First-principles data

With HSE06 on r2SCAN+rVV10 geometries, we obtain for polar orthorhombic (Pca21) HfO2 with Gd on 6.25% of the cation sites and compensating vacancies on 1.56% of the O sites ((001) film at +1% biaxial strain, one quasi-random Hf30Gd2O63 cell, uniform polarization reversal with oxygen crossing the cation planes, through Pbcm) (remark: not checked against measurements) a polarisation switching barrier of 193.6 meV per formula unit. Calculations on AlN (wurtzite), Mg content 25% and Ge content 25% of cation sites (stress-free, one quasi-random Al24Mg12Ge12N48 cell, lowest unconstrained path found for polarization reversal in 48 formula units) with DFT (LDA) (remark: not checked against measurements) yield a polarisation switching barrier of 92.6 meV per formula unit. With r2SCAN+rVV10, we obtain for ZrO2:(Mg,Mo) in the polar Pca2₁ phase, on 3.12% and 3.12% of cation sites respectively (stress-free, one quasi-random Zr30MgMoO64 cell, uniform polarization reversal with oxygen crossing the cation planes, through Pbcm) (remark: not checked against measurements) a polarisation switching barrier of 125.1 meV per formula unit, an energy difference between the reversed and initial states at fixed dopant positions of -1.5 meV per formula unit and a spontaneous polarization Ps (half the switched charge along c) of 68.1 μC/cm². Calculations on AlN (wurtzite), Ga content 12.5% and La content 12.5% of cation sites (stress-free, one quasi-random Al36Ga6La6N48 cell, lowest unconstrained path found for polarization reversal in 48 formula units) with HSE06 on r2SCAN+rVV10 geometries (remark: not checked against measurements) yield a polarisation switching barrier of 44.5 meV per formula unit. Calculations on wurtzite AlN with O on 6.25% of the anion sites and compensating vacancies on 2.08% of the cation sites ((0001) film at +2% biaxial strain, Al47N45O3 cell, lowest unconstrained path found for polarization reversal in 48 formula units) with r2SCAN+rVV10 (remark: not checked against measurements) yield a polarisation switching barrier of 75.0 meV per formula unit. Calculations on GaN (wurtzite), Li content 4.17% and Si content 8.33% of cation sites (stress-free, one quasi-random Ga42Si4Li2N48 cell, uniform polarization reversal through the layered hexagonal structure) with r2SCAN+rVV10 (remark: not checked against measurements) yield a polarisation switching barrier of 468.3 meV per formula unit, an energy difference between the reversed and initial states at fixed dopant positions of -2.3 meV per formula unit and a spontaneous polarization Ps (half the switched charge along c) of 135.6 μC/cm². With r2SCAN+rVV10, we obtain for Hf0.75Zr0.25O2 (polar orthorhombic Pca2₁) doped with Ba on 6.25% of the cation sublattice and charge-balanced by vacancies on 3.12% of O sites (stress-free, one quasi-random Hf23Zr7Ba2O62 cell, lowest unconstrained path found for polarization reversal in 32 formula units) (remark: not checked against measurements) a polarisation switching barrier of 22.3 meV per formula unit. With DFT-PBEsol, we obtain for wurtzite GaN with Ca on 25% of the cation sites and Nb on 12.5% of the cation sites (stress-free, one quasi-random Ga30Ca12Nb6N48 cell, lowest unconstrained path found for polarization reversal in 48 formula units) (remark: not checked against measurements) a polarisation switching barrier of 49.9 meV per formula unit. Calculations on wz-AlN with Si and compensating vacancies on 6.25% and 2.08% of the cation lattice sites, respectively ((0001) film at -1% biaxial strain, one quasi-random Al44Si3N48 cell, uniform polarization reversal through the layered hexagonal structure) with r2SCAN+rVV10 (remark: not checked against measurements) yield a polarisation switching barrier of 480.6 meV per formula unit, an energy difference between the reversed and initial states at fixed dopant positions of -0.3 meV per formula unit and a spontaneous polarization Ps (half the switched charge along c) of 141.4 μC/cm². Calculations on orthorhombic (oIII, Pca2_1) ZrO2 with 1.56% of its oxygen sites left vacant without charge compensation ((001) film at -2% biaxial strain, Zr32O63 cell, uniform polarization reversal with the polar and spacer layers swapping roles) with r2SCAN+rVV10 (remark: not checked against measurements) yield a polarisation switching barrier of 43.8 meV per formula unit, an energy difference between the reversed and initial states at fixed dopant positions of 5.8 meV per formula unit and a spontaneous polarization Ps (half the switched charge along c) of 61.0 μC/cm². Calculations on AlN (wurtzite), Mg content 8.33% and Zr content 8.33% of cation sites ((0001) film at +3% biaxial strain, one quasi-random Al40Mg4Zr4N48 cell, lowest unconstrained path found for polarization reversal in 48 formula units) with DFT-r2SCAN (remark: not checked against measurements) yield a polarisation switching barrier of 62.5 meV per formula unit. Calculations on wurtzite AlN alloyed with Ca at 2.08% of the metal sites and O at 2.08% of the non-metal sites (stress-free, one quasi-random Al47CaN47O cell, lowest unconstrained path found for polarization reversal in 48 formula units) with HSE06 on r2SCAN+rVV10 geometries (remark: not checked against measurements) yield a polarisation switching barrier of 83.3 meV per formula unit.